At the CCSD(T)//ωB97X-D3(BJ) level, the gas-phase ion-pair formation e⁻ + GaMe(NHMe) → GaMe⁺ + NHMe⁻ + e⁻ (remark: not checked against measurements) shows a thermochemical threshold energy at 0 K of 9.29 eV.
At the r2SCAN-D4//ωB97X-D3(BJ) level, the gas-phase dissociative ionization e⁻ + HfBr(NMe2)3 → HfBr(NMe2)2⁺ + NMe2 + 2 e⁻ (remark: not checked against measurements) shows a thermochemical threshold energy at 0 K of 9.96 eV.
According to transition-state theory on r2SCAN+rVV10, the reaction Si-CH3 + NH3 → Si-NH2 + CH4 of one molecule with one Si-CH3 bond in hydrogenated amorphous silicon carbonitride (SiCN:H) with 39% H (modelled as Si36N22C28H54) (at one 1.87 Å bond picked as typical, with the attacked Si bonded to 2 N and 2 C, and the leaving C to 3 H and 1 Si at angles of 107°, 111° and 115° to the bond) (remark: not checked against measurements; the glass is a bond-switching model; other bonds change too; no tunnelling or back reaction) has a log10 of the rate per bond in s⁻¹ (in equilibrium with the gas at 1 bar, 400 °C) of -11.4 and a log10 of the rate per bond in s⁻¹ (in equilibrium with the gas at 1 bar, 900 °C) of -4.0.
According to r2SCAN+rVV10, an antiparallel bilayer of PtSe2 midway between AbC AcB and AbC BaC stacking (sites lettered from the bottom, anions in capitals, doped by two symmetric gates, carriers at 300 K, atoms held fixed) (remark: not checked against measurements) has an electronic free energy relative to AbC AcB stacking with 3×10¹³ holes per cm² of 26.74 meV per unit cell, an electronic free energy relative to AbC AcB stacking with 1×10¹³ holes per cm² of 25.72 meV per unit cell, an electronic free energy relative to AbC AcB stacking with 0.3×10¹³ holes per cm² of 25.29 meV per unit cell, an electronic free energy relative to AbC AcB stacking with no carriers of 25.09 meV per unit cell, an electronic free energy relative to AbC AcB stacking with 0.3×10¹³ electrons per cm² of 25.05 meV per unit cell and an electronic free energy relative to AbC AcB stacking with 1×10¹³ electrons per cm² of 24.93 meV per unit cell.
According to r2SCAN+rVV10, Ag_6/ML-WS<sub>2</sub> (ML = monolayer) (not reacted with the substrate) (remark: this method missed its lab check; the flat form isn't level) has an energy of the heaped or upright form less the flat-lying form of -0.24 eV.
According to ωB97M-V//ωB97X-D3(BJ), gaseous Zr(OEt)2 (name: diethoxozirconium) (remark: a ground state's spin is unsure; spin-contaminated) has a ground-state spin multiplicity of 1.
At the r2SCAN on r2SCAN+rVV10 geometries level, a Mo atom (in F6Mo; bonded to 6 F, and to O of the surface) of reacted MoF6 (turned into F6MoO (with O from the slab, on Al)) on a-Al<sub>2</sub>O<sub>3</sub> with F coverage of 7.2 nm⁻² (surface coverage 0.90 nm⁻²) (remark: one small patch, and a learned potential made the glass; the surface is metastable, as it has a lower form; other products may be lower) shows a Bader charge of Mo (ground state) of 3.00 e.
According to r2SCAN+rVV10//rev-vdW-DF2, CH2 adsorbed on Si-terminated TiSi(210) (axes b < c < a) (remark: the same calculation in rev-vdW-DF2 missed its lab check) has a formation energy (against CH4(g) and H2(g)) of 0.70 eV.
At the transition-state theory on rev-vdW-DF2//r2SCAN+rVV10 level, tetrakis(dimethylamido)hafnium adsorbed on amorphous InGaZnO<sub>4</sub> film surface with an areal OH density of 6.9/nm² (supercell area 1.16 nm², p<sub>gas</sub> = 10 Pa) (remark: not checked against measurements; a lower, reacted state exists; one patch of a glass that a learned potential made; the slab has a lower form) shows a log10 of the equilibrium fractional coverage by the intact molecule, ignoring reactions (250 °C) of 0.0.
According to PBEsol on rescaled r2SCAN geometries, a free-standing 0.96 nm diameter [001] nanowire of CuAl2 (space group I4/mcm) (24 atoms per repeat, as Al16Cu8) (remark: partly reconstructed from the ideal cut) has a density of states at the Fermi level of 0.307 states/(eV atom).
At the r2SCAN+rVV10 level, one Al atom on free-standing monolayer 1H-WSe2 with two neighbouring empty Se columns (at its deepest site) shows a distance from the sheet's mid-plane of 1.40 Å, a Bader charge of Al of 1.41 e, a Hirshfeld moment of Al of 0.00 μB, a net spin moment of 1 μB, a shortest Al-W distance of 2.48 Å and a shortest Al-Se distance of 2.52 Å.
According to DD-RSH-CAM, Sn substituting for Pb (Sn<sub>Pb</sub>) in macedonite (PbTiO<sub>3</sub>) has a highest stable charge of 2 e and a lowest stable charge of 0.00 e.